| formula | space group | theory | result |
|---|---|---|---|
| CuCd$_{2}$AlTe$_{4}$ | I$\bar{4}$2m | r2SCAN | shear modulus 19 GPa; Young's modulus 50 GPa |
| Mg5SeS4 | R3m | HSE06+D3 | calculated least direct gap 4.15 eV; calculated band gap with spin-orbit coupling 3.37 eV; density 3.16 g/cm³; energy above competing phases 28 meV/atom |